Calculated properties

Calculations on LiMoOsGa (F-43m) with r²SCAN yield a volume of 14 Å³/atom. With GGA-PBEsol, we obtain for rhombohedral Mg₂Ga₃ (R3̄m) a volume of 19 Å³/atom.